Compound & Case & Method & Remark & Result \\
\hline
O$_2$(ads) → 2 O(ads) on Ru(0001) covered with 5.9 C$_2$H$_5$ nm⁻² & 1.02 nm² cell & harmonic transition-state theory on rev-vdW-DF2 & this method missed its lab check on clean surfaces' barriers; no saddle was found on the path & log₁₀(k_−1/s⁻¹), reverse step, per site with θ = 1 for each reacting adsorbate, T = 300 °C -20.6 \\
the reaction Ti(N(CH3)2)2Cl2* → Ti(CH3NCH2)(N(CH3)2)Cl2* + H* on Si-terminated C54-TiSi2(111) & - & harmonic transition-state theory on RPBE//rev-vdW-DF2 & the barrier may be too low, as DFT didn't follow the whole path & log₁₀(k_−1/s⁻¹), reverse step, per site with θ = 1 for each reacting adsorbate, T = 300 °C 9.5; log10 of the reactive sticking probability at 300 °C -21.1 \\